zinc-blende gallium(III) phosphide [F-43m, no. 216], Cd(Ga)-Zn(Ga), charge -1, spin 1/2, about Cs symmetry, nucleus: P with 3 Ga at 2.33 to 2.35 Å and 1 Cd at 2.51 Å, 4.07 Å from the atom with the most spin by DD-PBE0 on HSE06 geometries (remark: the isotropic part lacks core polarization) -> isotropic hfcc a(³¹P) 33.5 MHz, anisotropic part of the ³¹P hyperfine tensor, (A∥ − a_iso)/2 32.1 MHz
diamond-cubic germanium [Fd-3m, no. 227], N(Ge)-Sn(Ge), at the measured lattice, charge +1, C3v symmetry, atom: the defect's N, with 3 Ge and 1 Sn as neighbours by DFT (r2SCAN) -> largest eigenvalue of the on-site force-constant matrix (all other atoms held fixed) 8.47 eV/Å², on-site IFC (intermediate axis, other atoms fixed) 7.67 eV/Å², minimum principal value of the onsite force-constant tensor Φ_ii (all other atoms clamped) 7.63 eV/Å²
gaseous Rh(allyl)(CO)3, name: (allyl)tricarbonylrhodium by G0W0@ωB97X-D3(BJ)//ωB97X-D3(BJ) (remark: not checked against measurements) -> BE of occupied level 13 (levels counted from the highest, degeneracies grouped) 16.7 eV, BE of occupied level 14 (levels counted from the highest, degeneracies grouped) 18.9 eV, BE of occupied level 15 (levels counted from the highest, degeneracies grouped) 18.9 eV, BE of occupied level 16 (levels counted from the highest, degeneracies grouped) 19.1 eV, BE of occupied level 17 (levels counted from the highest, degeneracies grouped) 21.9 eV, BE of occupied level 18 (levels counted from the highest, degeneracies grouped) 25.4 eV
diamond cubic silicon [Fd-3m, no. 227], N(Si)-C(i), net spin 1 μB at charge 0 and 0 μB at charge -1 by hybrid DFT (HSE06) -> configuration-coordinate difference ΔQ between the q = 0 and q = -1 equilibrium geometries 1.27 amu^½ Å, maximum displacement of any atom between the q = 0 and q = -1 geometries 0.18 Å
TiSi2 (titanium disilicide) [Cmcm, no. 63], point defect Sn(Si), the lowest of the inequivalent sites, rich limits set by the pure elements or spontaneous vacancies, ignoring other compounds by optB86b-vdW on r2SCAN geometries (remark: not checked against measurements) -> solution energy of Sn under Ti-rich conditions, relative to bulk Sn 0.48 eV, solution energy of Sn under Si-rich conditions, relative to bulk Sn 1.33 eV
a-Ga-Zn-O (cation ratio Ga:Zn = 1:1), O atom (neighbours Ga at 1.83 Å (which has 4 O), Ga at 1.86 Å (4 O), Zn at 1.91 Å (4 O)), defect-free, quenched sample 7, 1 eV broadening, energy scale calibrated to ZnO's measured peak by LAK with a full core hole on r2SCAN geometries (remark: not checked against measurements; a learned potential made the glass) -> oxygen K-edge photoabsorption cross section at peak 1 of 2 1.36 Mb, σ_abs at O K-edge peak 2 of 2 0.44 Mb
monoclinic HfO2 [P21/c], La on Hf's site next to W on Hf's site, charge 0, spin 1/2, about C1 symmetry, nucleus: O with 1 W at 1.94 Å and 2 Hf at 2.16 to 2.17 Å, 1.94 Å from the atom with the most spin by DD-PBE0 on HSE06 geometries -> isotropic part of the ¹⁷O hyperfine tensor 2.84 MHz, A_dip(¹⁷O) (A∥ = A_iso + 2A_dip) -5.63 MHz, electric quadrupole interaction constant eQV_zz/h of O-17 -2.82 MHz, N↑ − N↓ in the atom's Voronoi cell 0.034 electrons
Si0.5Ge0.5(100)-(2×1), with one H on each dimer atom, etch step (*Si)GeF3 + HF(g) → *SiH + GeF4(g) (HF breaking the last Ge-Si back bond; once the site has reacted with 2 HF), at the Ge that starts bonded to F at 1.73, F at 1.75, F at 1.75 and Si at 2.39 Å, whose 2.39 Å bond breaks, 1.22 nm² cell by r2SCAN+rVV10 (remark: may include the relief of strain in an etched pit; one random arrangement of the alloy) -> ZPVE term in ΔE_r (sep. reactants → sep. products) 0.00 eV
bare TiC(100), ordered monolayer of the phosphonic acid C8H19O3P (R-PO(OH)2 → RPO3H* + ½ H2, R = octyl) by rev-vdW-DF2 (remark: not checked against measurements; a small difference, which magnifies errors) -> differential reaction energy per molecule from 3.06 to 3.57 molecules/nm² (negative = favorable) -3.4 eV, differential reaction energy per molecule from 3.57 to 4.29 molecules/nm² (negative = favorable) -2.1 eV
cleavage of the Si–Cl bond in Si(SiH3)3–Cl (a cluster model of halogen-etched silicon) by HF in aqueous solution, 1 further explicit water, etchant at 1 mol/L, associative path by ωB97M-V/SMD//B3LYP-D4 (remark: this method missed its lab check; no saddle was found, so a constrained structure stands in for it; in ωB97M-V/SMD it lies below a neighboring minimum, so is no barrier from that side) -> G_rel(TS2) at 25 °C (Si–Cl bond rupture, isolated reactants = 0) 41.8 kJ mol⁻¹
amorphous In-Ga oxide (In:Ga = 2:1), O atom (bonded to 2 In and 1 Ga; to 3 In and 1 Ga without the defect; 2.30 Å from the defect) at an O vacancy (charge 0; the missing O was bonded to 4 In; nearest metals In at 1.8 Å, In at 2.1 Å, In at 2.3 Å, In at 2.7 Å and Ga at 3.7 Å) by DFT (r2SCAN) (remark: not checked against measurements; a learned potential made the glass; with the core hole its sign may differ) -> initial-state O 1s core-level binding energy shift relative to the O average in the defect-free film 0.26 eV, initial-state chemical shift of the O 1s XPS binding energy from the same atom's defect-free value 0.01 eV
clean α-Al2O3(0001), F atom (bonded to C; one of 2 alike) of intact adsorbed CF2, coverage 0.73 per nm² by r2SCAN ΔSCF on r2SCAN+rVV10 geometries (remark: its lab check passed, but had no case like this; at best metastable, as a reacted form is lower; less sure, as electrons probably drifted into a level that the hole pulls down) -> BE(F 1s) relative to E_vac of the surface prior to adsorption (single-line experimental calibration) 693.61 eV
single W adatom on Cu(111) with Al in a quarter of its top layer by transition-state theory on RPBE with r2SCAN+rVV10's prefactor (remark: not checked against measurements; functionals disagree on its spin; the added element's arrangement is assumed) -> surface-diffusion hop rate per path, lowest-barrier direction, 25 °C 1.4e+10 s⁻¹, surface-diffusion hop rate per path, lowest-barrier direction, 100 °C 3.5e+10 s⁻¹
CH3N(CH3)CH2CH2NCH2 adsorbate on Ni2Al3(10-11), Al-terminated by rev-vdW-DF2 (remark: this method missed its lab check) -> adsorption energy E_ads (negative = bound) -3.15 eV, formation energy relative to CH4(g), NH3(g) and H2(g) 3.05 eV
a-GeSe2, reaction Se-Se + CH3OH → Se-OCH3 + H-Se of one molecule with one Se-Se bond, at one 2.34 Å bond picked as typical, with the attacked Se bonded to 1 Se and 1 Ge, and the leaving Se to 1 Se and 1 Ge at an angle of 98° to the bond, before the molecule comes by r2SCAN+rVV10 (remark: a learned potential made the glass) -> q_Bader(attacked Se) -0.23 e, Bader charge of the leaving selenium -0.19 e
bixbyite indium(III) oxide, H(i)-O(i), net spin 1 μB at charge +2 and 0 μB at charge +1, in a metastable form at charge +2 by HSE06 + one-dimensional multiphonon theory (remark: the pair isn't bound at some charges; other routes probably dominate; such values missed their lab check badly, and real capture can be far faster) -> electron capture cross section by direct multiphonon emission at room temperature for the defect in charge state +2 2.1e-17 cm², electron capture cross section by direct multiphonon emission at 150 K for the defect in charge state +2 1.4e-17 cm², electron capture cross section by direct multiphonon emission at 450 K for the defect in charge state +2 3.2e-17 cm², direct multiphonon rate coefficient for electron capture at room temperature into the defect with initial charge q = +2 5.3e-10 cm³/s, thermal activation energy of σ_n near 300 K, electron capture at q = +2 0.03 eV